HSE06 ΔSCF on r2SCAN+rVV10 geometries gives a C atom (in C2H6In; bonded to 3 H and In; one of 2 alike) of reacted InMe3 (split into C2H6FIn (with F from the slab, with no bond to the surface) and CH3 (on Si)) on Si(100)-(2×1):F with F–Si–Si–F dimers (coverage 0.85 per nm²) (remark: its lab check passed, but had no case like this; other products may be lower) a core-level C 1s binding energy (from the vacuum level of the adsorbate-free surface, calibrated to one measured line) of 289.84 eV.
RPBE ΔSCF on r2SCAN+rVV10 geometries gives a C atom (bonded to 3 H and N; one of 8 alike) of gaseous tetrakis(dimethylamido)zirconium (Zr(NMe2)4) (isolated molecule) (remark: its lab check passed, but lacked some of these elements) a core-level C 1s binding energy (from the vacuum level, calibrated to one measured line) of 290.74 eV and a core-level C 1s binding-energy shift (relative to C bonded to 4 H in gaseous CH4) of -0.10 eV.
r2SCAN ΔSCF on r2SCAN+rVV10 geometries predicts that a C atom (in C4H10Al; bonded to 2 H, C and Al; one of 2 alike) of the adsorbed product of the step O-H* + AlEt3 → O-AlEt2* + C2H6 on hydroxylated α-Al2O3(0001) surface with 15.3 bridging OH groups per nm² (coverage 0.73 per nm²) (remark: its lab check passed, but had no case like this; the product may have lower forms) has a core-level C 1s binding energy (from the vacuum level of the adsorbate-free surface, calibrated to one measured line) of 287.60 eV.
PBEsol ΔSCF on r2SCAN+rVV10 geometries predicts that a C atom (bonded to 2 H, O and C) of gaseous 2,2,2-trifluoroethanol (CF3CH2OH) (isolated molecule) has a core-level C 1s binding energy (from the vacuum level, calibrated to one measured line) of 293.53 eV and a core-level C 1s binding-energy shift (relative to C bonded to 4 H in gaseous CH4) of 2.69 eV.
RPBE ΔSCF on r2SCAN+rVV10 geometries predicts that a C atom (bonded to 2 O and C, and to N of the surface) of intact adsorbed tBuCOOH on bare TiN (100) substrate (coverage 0.86 per nm²) (remark: its lab check passed, but had no case like this; at best metastable, as a reacted form is lower; the hole is probably overscreened in this small cell) has a core-level C 1s binding energy (from the Fermi level, calibrated to one measured line) of 288.37 eV.
PBEsol ΔSCF on r2SCAN+rVV10 geometries gives a C atom (bonded to 3 H and C; C-C 1.53 Å; one of 2 alike) of gaseous N,N'-diisopropyl-N'',N''-dimethylguanidine (Hguan) (isolated molecule) a core-level C 1s binding energy (from the vacuum level, calibrated to one measured line) of 290.37 eV and a core-level C 1s binding-energy shift (relative to C bonded to 4 H in gaseous CH4) of -0.47 eV.
PBEsol ΔSCF on r2SCAN+rVV10 geometries predicts that a C atom (bonded to 2 C, and to 2 Ru of the surface; one of 2 alike) of intact adsorbed 3-hexyne on O(2×2)/Ru(0001) surface with hcp-site O at 1/4 ML coverage (coverage 0.99 per nm²) (remark: its lab check passed, but had no case like this) has a core-level C 1s binding energy (from the Fermi level, calibrated to one measured line) of 283.80 eV.
PBEsol ΔSCF on r2SCAN+rVV10 geometries predicts that a C atom (in C2H3O2, which has no bond to the surface; bonded to 2 O and C) of reacted acetic acid (split into C2H3O2 (with no bond to the surface) and H (on N)) on AlN(0001) surface with 3/4 of the topmost Al atoms terminated by NH2 and the remaining 1/4 by NH3 (coverage 1.00 per nm²) (remark: its lab check passed, but had no case like this; the slab has an unscreened polarization field; the slab's own field lowers the top's lines by roughly 0.55 eV against the substrate's; other products may be lower) has a core-level C 1s binding energy (from the vacuum level of the adsorbate-free surface, calibrated to one measured line) of 291.57 eV.